DFT results

According to r2SCAN, Li₂AgCl₃ [P3̄m1] has a share of the other modes' expansion at 300 K that stiffening modes cancel, by r2SCAN of 1 %.
At the PBE level, LiLuO₂ [I4₁/amd] shows a volume of 12.2 Å³/atom.